Within N12, Cd_In in hexagonal InCu [P63/mmc, no. 194] (1 in every 12 substituted) (remark: doubtful) is found to have a density of states N(E) averaged over approximately EF ± 0.4 eV of 0.362 states/eV per atom.